DFT results

Within DFT-HSE06, ScAgCuAl (space group F-43m) is found to have a density of states within about 0.4 eV of the Fermi energy of 0.301 states/eV per atom.

Within PBEsol+DMFT, Co-site Fe (Fe_Co) in L21 MnCo2Ge (1/16 substitution) is found to have a maximum PM-phase persistent d-shell moment of 3.374 Bohr magnetons and a largest instantaneous d-electron local moment of 3.559 Bohr magnetons.

The (111) surface of RuIr3 (space group Pm-3m) (thickness t = 4.4 Å) was studied in TM, where its workfunction equals 5.35 eV.

Within PET-MAD-S 1.6 (machine-learned potential), Rh2B (space group Pnnm) (remark: doubtful: it relaxed to a cell whose proportions differ from the given one's by over 8%) is found to have a V/N of 11.9 Å³/atom.

The (100) surface of In4PAs3 (space group Pmn21) (6.4 Å film) was studied in PBEsol+D3, where its IP equals 5.03 eV.

Within MACE-MPA-0 (machine-learned potential), CdSnCl6 (space group R-3) is found to have a bulk modulus B_0 of 16 GPa.

Within DFT-PBEsol, a (100) film of Hf4TiC5 (about 7 Å thick ({310} on the underlying cubic axes)) is found to have a workfunction of 3.63 eV.

Within PET-OMat-S (machine-learned potential), Ni5Pd3Au6Al2 (space group C2) is found to have a V/N of 14.7 Å³/atom.